Simulation summary

A two-dimensional crystal of GaInS<sub>2</sub> was studied in revPBE, where its average in-plane Young's modulus of the sheet equals 57.63 N/m.
Within DFT (LDA), a two-dimensional crystal of WSeTe is found to have an average in-plane Young's modulus of the sheet of 116.0 N/m.
Within DFT (LDA), a sheet of CaH2O2 is found to have an average in-plane Young's modulus of the sheet of 45.23 N/m.
A two-dimensional crystal of WSe<sub>2</sub> was studied in DFT-PBE, where its average in-plane Young's modulus of the sheet equals 115.4 N/m.
Within DFT-PBEsol, a sheet of PbBr2 is found to have an average in-plane Young's modulus of the sheet of 14.11 N/m.
A two-dimensional crystal of InSe was studied in MACE-MPA-0 (machine-learned potential), where its average in-plane Young's modulus of the sheet equals 47.32 N/m.
A sheet of InGaSeTe was studied in DFT-PBEsol, where its average in-plane Young's modulus of the sheet equals 55.10 N/m.
A two-dimensional crystal of CoBr<sub>2</sub> was studied in DFT (r2SCAN), where its average in-plane Young's modulus of the sheet equals 36.75 N/m and its maximum spin magnetic moment on a single atom equals 2.591 μ_B.
Within DFT-PBE, a sheet of Si is found to have an average in-plane Young's modulus of the sheet of 72.32 N/m.
Within PET-OMAD-S (machine-learned potential), a sheet of Sb2Te3 is found to have an average in-plane Young's modulus of the sheet of 40.30 N/m.
A two-dimensional crystal of SnSe<sub>2</sub> was studied in DFT-PBEsol, where its average in-plane Young's modulus of the sheet equals 60.37 N/m.
A two-dimensional crystal of Sb<sub>2</sub>Se<sub>3</sub> was studied in DFT-PBE, where its average in-plane Young's modulus of the sheet equals 65.55 N/m.
A two-dimensional crystal of PtS<sub>2</sub> was studied in GFN1-xTB (tight binding), where its average in-plane Young's modulus of the sheet equals 50.75 N/m.
A two-dimensional crystal of GaS was studied in PET-OMat-S+D3(BJ) (machine-learned potential), where its average in-plane Young's modulus of the sheet equals 79.47 N/m.
A two-dimensional crystal of In<sub>2</sub>Te<sub>3</sub> was studied in PET-MAD-S 1.6 (machine-learned potential), where its average in-plane Young's modulus of the sheet equals 56.44 N/m.
A two-dimensional crystal of P was studied in DFT-PBE, where its average in-plane Young's modulus of the sheet equals 51.31 N/m.
A two-dimensional crystal of HfSSe was studied in DFT (LDA), where its average in-plane Young's modulus of the sheet equals 77.53 N/m.
Within Stillinger-Weber (force field), a two-dimensional crystal of WTe<sub>2</sub> is found to have an average in-plane Young's modulus of the sheet of 83.70 N/m.
Within DFT (r2SCAN), a two-dimensional crystal of NbS<sub>2</sub> is found to have an average in-plane Young's modulus of the sheet of 83.19 N/m.
A sheet of Y2Se3 was studied in DFT-PBE, where its average in-plane Young's modulus of the sheet equals 68.29 N/m.
A two-dimensional crystal of SnSTe was studied in CHGNet 0.3.0 (machine-learned potential), where its average in-plane Young's modulus of the sheet equals 6.04 N/m.